When iron iridium silicide (Fe₃IrSi₄) in R3 is calculated with PBEsol+DMFT, the largest local d moment surviving at long times in the paramagnet is 0.446 μ_B and the max. instantaneous d moment is 1.653 μ_B. We ran PBEsol+DMFT on CoSO₄ in Pnma (remark: not the ground state) and found that its largest local d moment surviving at long times in the paramagnet is 2.881 μ_B and its max. instantaneous d moment is 2.902 μ_B. When a C_Ni⁰ center in nickel carbide (Ni₃C) in P6₃22 (24-atom host supercell) is calculated with PBEsol+DMFT, the largest local d moment surviving at long times in the paramagnet is 0.144 μ_B and the max. instantaneous d moment is 1.064 μ_B. When Al substituting for Ge (site 2 of 2) in MnFe2Ge3 in Cmmm (1 in 18) is calculated with PBEsol+DMFT, the largest local d moment surviving at long times in the paramagnet is 2.285 μ_B and the max. instantaneous d moment is 2.775 μ_B. We ran PBEsol+DMFT on intermetallic MnCu₄In in P6₃mc and found that its largest local d moment surviving at long times in the paramagnet is 3.677 μ_B and its max. instantaneous d moment is 3.783 μ_B. We ran PBEsol+DMFT on tantalum tungsten vanadium sulfide (TaWV₂S₈) in P3m1 and found that its largest local d moment surviving at long times in the paramagnet is 0.510 μ_B and its max. instantaneous d moment is 1.821 μ_B. When a (100) slab of titanium tantalum antimonide (TiTaSb) in I4/mmm (4.0 Å thick film) is calculated with PBEsol+DMFT, the largest local d moment surviving at long times in the paramagnet is 0.364 μ_B, the max. instantaneous d moment is 1.678 μ_B and the quasiparticle mass renormalization is 1.210. When a (110) thin film of lanthanum cobalt palladium phosphide (LaCoPdP₂) (film thickness ca. 8 Å, Miller indices {100} referred to the underlying tetragonal lattice) is calculated with PBEsol+DMFT, the largest local d moment surviving at long times in the paramagnet is 0.301 μ_B, the max. instantaneous d moment is 1.448 μ_B and the quasiparticle mass renormalization is 1.206. When the (11-20) surface of ZrFeSb in P63mc (8.6 Å film) is calculated with PBEsol+DMFT, the largest local d moment surviving at long times in the paramagnet is 2.118 μ_B and the max. instantaneous d moment is 2.456 μ_B. We ran PBEsol+DMFT on a Cr_Al⁰ center in zinc chromium aluminum sulfide (ZnCrAlS₄) in Imma (28-atom host supercell) and found that its largest local d moment surviving at long times in the paramagnet is 3.124 μ_B and its max. instantaneous d moment is 3.327 μ_B. We ran PBEsol+DMFT on an Al_Cr center in rock salt CrN (25% Al-doped) (remark: not the ground state) and found that its largest local d moment surviving at long times in the paramagnet is 2.765 μ_B and its max. instantaneous d moment is 2.986 μ_B. When Co₂LaSiP(100) in I4mm (5.9 Å thick film) is calculated with PBEsol+DMFT, the largest local d moment surviving at long times in the paramagnet is 0.192 μ_B, the max. instantaneous d moment is 1.387 μ_B and the quasiparticle mass renormalization is 1.286.